| Formula | Symmetry | System | Functional | Remark | Specific surface energy [J/m2] |
|---|---|---|---|---|---|
| Ni8P | I4/mmm | (101) surface, 9.4 Å film | HSE12s | doubtful: it includes the strain energy of another functional's geometry | 0.47 |
| MoRh₃Al₂ | #123 | (110) face, t_film = 6.1 Å | vdW-DF-cx | doubtful: it includes the strain energy of another functional's geometry | 2.72 |
| CsSnBi | #186 | (101̄0) face, t_film = 7.9 Å | PET-MAD-S 1.6 (machine-learned potential) | - | 0.40 |
| ZnMoO₄ | #13 | (001) face, t_film = 9.7 Å | PBEsol+U | doubtful: it includes the strain energy of another functional's geometry | 0.78 |
| Sr₃P₂ | #164 | (101̄0) face, t_film = 17.6 Å | PBEsol | - | 1.09 |
| LaRuSi₂ | #11 | (010) face, t_film = 8.2 Å | PET-MAD-S 1.6 (machine-learned potential) | - | 1.48 |
| ordered TiTa₀.₅Nb₀.₅C₂ | #99 | (110) face, t_film = 4.4 Å | r2SCAN | - | 1.89 |
| ordered PbS₀.₆Se₀.₄ | #12 | (110) face, t_film = 8.0 Å | r2SCAN+SOC | doubtful: it includes the strain energy of another functional's geometry | 0.33 |
| Zn₂NBr | #33 | (100) face, t_film = 15.5 Å | SOGGA | doubtful: it includes the strain energy of another functional's geometry | 0.68 |
| CsCl-type LaAg | - | (110) face, t_film = 13.3 Å | HSE06 | doubtful: it includes the strain energy of another functional's geometry | 0.79 |
| ordered CuIn₀.₅Al₀.₅Te₂ | #82 | (100) face, t_film = 15.2 Å | PBEsol | - | 0.58 |
| Ni₃Ga₂Al | #164 | (101̄0) face, t_film = 10.5 Å | LDA | doubtful: it includes the strain energy of another functional's geometry | 1.94 |